We ran MACE-MPA-0 (machine-learned potential) on NiAgAl3 [P3m1] and found that its formation energy referenced to the P-3m1 phases of Ag2Al3 and Ni2Al3 is 14.45 meV atom⁻¹.